DFT results

formula	space group	system	method	remark	defect formation energy [eV]
BaMg2Sb2	I4/mmm	neutral Ba vacancy, 45-atom cell, from the pure elements	PET-OMat-S (machine-learned potential)	-	2.95
copper aluminum selenide	P4_2/m	v_Al⁰ center, 32-atom host supercell, chemical potentials taken from the elemental phases	LDA	doubtful: it includes the strain energy of another functional's geometry	2.75
CaRuPd2Ga4	R-3m	Ga_Pd⁰ center, 32-atom host supercell, chemical potentials taken from the elemental phases	r²SCAN	-	0.83
LaRhSi2	P21/m	neutral La vacancy, 32-atom cell, from the pure elements	PBEsol	-	4.02
ordered In0.75Al0.25P	R-3m	v_P⁰ center (next to 3 Al and 3 In), 32-atom host supercell, chemical potentials taken from the elemental phases	PBEsol	-	0.35
LaTaN2O	Pmc2_1	v_N⁰ center (5-fold site), 40-atom host supercell, chemical potentials taken from the elemental phases	PBEsol	-	3.34
ordered Mg0.5Zn0.5MoN2	P-3m1	v_Mo⁰ center, 32-atom host supercell, chemical potentials taken from the elemental phases	SCAN	doubtful: it includes the strain energy of another functional's geometry	6.73
CsAgBr2Cl	I4/mmm	neutral Br-on-Cl antisite, 30-atom cell, from the pure elements	LDA	doubtful: it includes the strain energy of another functional's geometry	0.06
L12 zirconium trialuminide	Pm-3m	Zr_Al⁰ center, aluminum-rich, 32 atoms/cell	HSE06	doubtful: it includes the strain energy of another functional's geometry	2.50
Ga2AlN3	P-4m2	v_N⁰ center (site 1 of 3), 48-atom host supercell, chemical potentials taken from the elemental phases	PET-OMat-S (machine-learned potential)	-	2.63
MoNi7	P-6m2	Mo_Ni⁰ center (site 3 of 3), molybdenum-rich, 24 atoms/cell	HSE06	doubtful: it includes the strain energy of another functional's geometry	0.30
Pd2Ge	I4/mmm	v_Pd⁰ center, palladium-rich, 24 atoms/cell	LDA	doubtful: it includes the strain energy of another functional's geometry	1.69
Cs2CaMnF6	Fm-3m	v_F⁰ center, 30-atom host supercell, chemical potentials taken from the elemental phases	LDA	doubtful: it includes the strain energy of another functional's geometry	6.57
Ca2OsInO6	P21/c	neutral Ca-on-In antisite, 40-atom cell, from the pure elements	AM05	not the ground state; doubtful: it includes the strain energy of another functional's geometry	-3.33
Mo2RhPt	Pmm2	neutral Pt vacancy, 32-atom cell, from the pure elements	mBEEF	doubtful: it includes the strain energy of another functional's geometry	4.07
LaRuPd2Al4	R-3m	neutral La vacancy, 32-atom cell, from the pure elements	PET-OMat-S (machine-learned potential)	-	3.40
Sc2FeAu	P4/mmm	v_Fe⁰ center, 32-atom host supercell, chemical potentials taken from the elemental phases	PBEsol	-	0.74
ordered HfSnS1.5Se2.5	P3m1	Se_Sn⁰ center (next to 6 Se), 36-atom host supercell, chemical potentials taken from the elemental phases	HSE06+D3(BJ)	doubtful: it includes the strain energy of another functional's geometry	2.13
potassium tantalum oxide	C2/c	v_Ta⁰ center (4-fold site), 40-atom host supercell, chemical potentials taken from the elemental phases	PBEsol	-	11.38
Ca2TaPt3Si4	P-4m2	neutral Si vacancy (site 2 of 3), 40-atom cell, from the pure elements	TM	doubtful: it includes the strain energy of another functional's geometry	1.84
ordered TiCoCuGa0.5Al0.5	P-4m2	Ga_Cu⁰ center, 32-atom host supercell, chemical potentials taken from the elemental phases	HSE06	doubtful: it includes the strain energy of another functional's geometry	-0.13
SrAu4Sb	F-43m	O_i⁰ center, 24-atom host supercell, chemical potentials taken from the elemental phases	PBEsol	-	-1.13
Sr3Rh2Cu	R-3c	Cu_i⁰ center, 24-atom host supercell, chemical potentials taken from the elemental phases	PBEsol	-	0.37
SrAu3Sn3	Pmmn	neutral Au vacancy (7-fold site), 28-atom cell, from the pure elements	r²SCAN+SOC	doubtful: it includes the strain energy of another functional's geometry	0.90
ordered Cd0.75Zn0.25Se	Amm2	v_Se⁰ center (next to 2 Cd and 2 Zn), 32-atom host supercell, chemical potentials taken from the elemental phases	r²SCAN	-	3.23
BaAuCu	P-6m2	Au_Cu⁰ center, 24-atom host supercell, chemical potentials taken from the elemental phases	r²SCAN+SOC	-	-1.00
ordered Hf0.25Zr0.75P	P3m1	P_i⁰ center, 32-atom host supercell, chemical potentials taken from the elemental phases	AM05	doubtful: it includes the strain energy of another functional's geometry	2.28
Sc4CN	P2/m	neutral C vacancy, 24-atom cell, from the pure elements	SevenNet-l3i5 (machine-learned potential)	-	1.43
Hf2TiSe4Te2	-	v_Te⁰ center (next to 1 Hf and 2 Ti) in a sheet, 27-atom host supercell, chemical potentials taken from the elemental phases	PET-MAD-S 1.6 (machine-learned potential)	-	1.42
ScPt12Sn3	P4/mmm	neutral Sn vacancy (site 2 of 2), 32-atom cell, from the pure elements	PBEsol	-	2.76
YAl4Sn	F-43m	neutral Y-on-Sn antisite, 48-atom cell, from the pure elements	PET-OMat-S (machine-learned potential)	-	-2.09
Y6RuRh5	Cmmm	Y_Rh⁰ center (site 1 of 3), 36-atom host supercell, chemical potentials taken from the elemental phases	r²SCAN+SOC	doubtful: it includes the strain energy of another functional's geometry	3.06